Simulation summary

| crystal | space group | functional | mean separation ⟨d⟩ between barium and its 8 closest neighbors [Å] |
|---|---|---|---|
| ordered Ba₀.₅Sr₀.₅RhCoAs₂ | C222 | r²SCAN | 3.337 |
| LaBaF₅ | C2/c | r²SCAN | 2.730 |